a free-standing (101) film of 8 cation layers cut from polar orthorhombic (Pca21) ZrO2, polar axis c, 1×2 cell, with 1 × (F⁻ added on the positive face and O replaced by F on the negative face) per 74 Å² cell | r2SCAN+rVV10 (remark: not checked against measurements; the k-mesh can miss a band edge) | ionization energy I at the face with positive polarization charge: 6.88 eV | IP on the negative side of the polarization: 7.00 eV | EA (positive polar face): 3.17 eV | χ (P⁻ surface): 3.29 eV | calculated band gap Eg (counting any surface states): 3.71 eV
unsupported 4-cation-layer HfO₂ (100) slab cleaved from the monoclinic P21/c phase, clean slab | r2SCAN+rVV10 (remark: not checked against measurements; the k-mesh can miss a band edge) | IP (average of both sides): 7.57 eV | electron affinity averaged over both surfaces: 3.37 eV | calculated band gap Eg (counting any surface states): 4.20 eV
unsupported 8-cation-layer Hf₀.₅Zr₀.₅O₂ (1̄01) slab cleaved from the monoclinic P21/c phase, alternating planes of hafnium and zirconium, uptake of 1 HF per 35 Å² cell on each face | r2SCAN+rVV10 (remark: the same calculation in HSE06 missed its lab check; sensitive to the arrangement of H; the k-mesh can miss a band edge) | IE from the bulk valence band edge (two-face mean): 7.62 eV
unsupported monoclinic θ-Al₂O₃(001) film (C2/m, 4 cation layers), indexing cell: 11.8 × 2.9 × 5.6 Å, adsorbates: none | one-shot HSE06 on r2SCAN+rVV10 orbitals and geometries (remark: not checked against measurements; it may have no barrier to the lower form; only metastable; the k-mesh can miss a band edge) | IP (average of both sides): 8.64 eV | electron affinity averaged over both surfaces: 3.11 eV | calculated band gap Eg (counting any surface states): 5.53 eV
unsupported (101) slab of rutile TiO₂ (space group P42/mnm) containing 7 cation layers, clean slab | r2SCAN+rVV10 (remark: the same calculation in HSE06 missed its lab check; the k-mesh can miss a band edge) | IE from the bulk valence band edge (two-face mean): 6.88 eV
a free-standing (11-20) film of 4 cation layers cut from α (corundum, R-3c) Ga2O3, indexed on a 5.0 × 5.0 × 13.4 Å cell, bare | r2SCAN+rVV10 (remark: the same calculation in HSE06 missed its lab check; it may have no barrier to the lower form; only metastable; the k-mesh can miss a band edge) | depth of the bulk valence band maximum below the higher of the two surface vacuum levels: 8.64 eV | depth of the bulk valence band maximum below the lower of the two surface vacuum levels: 8.36 eV
unsupported 6-cation-layer Hf₀.₅Zr₀.₅O₂ (1̄11) slab cleaved from the monoclinic P21/c phase, Hf and Zr in alternate planes, bare, doped with 1 La for Hf and 1 interstitial H per 44 Å² cell, dopants in the second cation layer | one-shot HSE06 on r2SCAN+rVV10 orbitals and geometries (remark: not checked against measurements; the k-mesh can miss a band edge) | dopant-side surface ionization potential: 7.83 eV | ionization energy at the surface far from the dopants: 7.26 eV | EA (surface nearest the dopants): 3.00 eV | electron affinity of the far surface: 2.43 eV | calculated band gap Eg (counting any surface states): 4.83 eV